1. CeOs4As12 in Im-3: r²SCAN states at the Fermi level 0.15 per eV per atom
2. ScPTe in Pmm2: r2SCAN+rVV10 electrons per atom (filled shells, Sc 3d) 1.9, band centre from the Fermi level (filled shells, Sc 3d) -2.31 eV, electrons per atom (filled shells, P 3p) 3.6, band centre from the Fermi level (filled shells, P 3p) -4.18 eV, electrons per atom (filled shells, Te 5s) 1.8, band centre from the Fermi level (filled shells, Te 5s) -10.64 eV